First-principles data

compound, symmetry, system, method, remark, work function Φ [eV]
Ti₂CoGa, "P4/mmm, #123", "(110) slab, slab thickness = 3.9 Å", AM05, -, 3.46
Ti₂Ni₃Cu₃, "R32, #155", "(10-10) slab, slab thickness = 5.9 Å", HISS, -, 4.23
Cr₃N, "P6₃22, #182", "(11-20) slab, slab thickness = 11.5 Å", PBEsol, -, 3.74
ScPtNiGa, "P-6m2, #187", "(11-20) slab, slab thickness = 4.1 Å", r2SCAN, -, 4.35
fluorite-type PtSn₂, -, "(110) slab, slab thickness = 9.1 Å", PBEsol, doubtful, 4.47
HfAuAl, "P-6m2, #187", "(11-20) slab, slab thickness = 11.0 Å", r2SCAN, -, 4.59
Fe₂CoPt₃, "Cmmm, #65", "(010) slab, slab thickness = 11.4 Å", PBEsol, -, 5.06
TiNi2, P63/mmc, "(10-10) surface, 4.1 Å film", PBEsol, -, 4.14
NbPd, -, "(100) slab, thickness t ≈ 9 Å (ordered-cell indices), Ta substitution at the outermost Nb sites", HSE06, -, 4.50
Nb10Mo, C2/m, "(001) surface, 6.2 Å film", HSE06, -, 3.59
Ca6AgGa5, Cmmm, "(010) surface, 7.7 Å film", HSEsol, -, 3.51
Sc₆Sb₃AsSe₂, "C2/m, #12", "(010) slab, slab thickness = 5.9 Å", HSE06, -, 3.76
D1a MoNi₄, -, "(101) slab, slab thickness = 11.9 Å", rev-vdW-DF2, -, 5.01
Rh₂NiAl₃, "P4/mmm, #123", "(110) slab, slab thickness = 8.4 Å", r2SCAN+SOC, -, 4.85
Ta₄MoCr, "P4/mmm, #123", "(110) slab, slab thickness = 4.5 Å", r2SCAN, -, 4.60
GdPt2In, -, "(10-10) film, about 8 Å thick, with Y for the outermost Gd", PBEsol, -, 3.98
ZrIn₂, -, "(001) slab, thickness ≈ 14 Å, Al substituted for the outermost In", HSE06, -, 3.95
Mg₄PtPdGe₂, -, "(11-20) slab, thickness ≈ 9 Å, Cd substituted for the outermost Mg", HSE06, doubtful: this k-mesh is coarse for a metal, 4.30
CoPd, "P-6m2, #187", "(11-20) slab, slab thickness = 6.6 Å", r2SCAN+rVV10, -, 4.52
alpha′-Ag3In, Pm-3m, "(111) surface, 9.6 Å film", PBEsol, -, 4.56
Ta₄WC₅, "C2/m, #12", "(100) slab, slab thickness = 13.5 Å", HSE06, -, 4.21
Rh2NiAl, Fm-3m, "(110) surface, 4.2 Å film", HSE06, -, 4.74
NbRh, "P2₁/m, #11", "(010) slab, slab thickness = 9.1 Å", HSE06, -, 4.49
BaLa₃, "R-3m, #166", "(11-20) slab, slab thickness = 11.2 Å", AM05, -, 1.43